Computed values

- WNbO₄ [Cmmm, No. 65], -0.75% uniaxial strain along [100]: PBE near-Fermi-level density of states (DOS, window half-width ≈ 0.2 eV) 0.472 states/eV per atom